* ZrSiO4 (I41/amd), P on Si's site next to a vacancy of Zr, charge -1, C1 symmetry, local vibrational mode: the 3rd highest of 3 found about its light atoms, in a phonon gap: RPBE at r2SCAN's lattice (remark: its lab check passed, but had no case like this) harmonic wavenumber ν̃ 699 cm-1